First-principles data

formula, symmetry, case, theory, remark, result
Si-I, -, "H–H defect pair (H_i–H_i), charge 0, nearly D2d symmetry, local vibrational mode: the highest of 4, mainly a stretch of H-H", RPBE at r2SCAN's lattice, -, vibrational wavenumber in the harmonic approximation using a cell with 64 sites and a single k point 3679 cm-1
α-quartz SiO2, P3221, "C on Si's site next to S on O's site, charge 0, C1 symmetry, local vibrational mode: the 3rd highest of 3, in a phonon gap", RPBE at r2SCAN's lattice, "its lab check passed, but had no case like this; may lie within the host's longitudinal optical band", harm. freq. 866 cm-1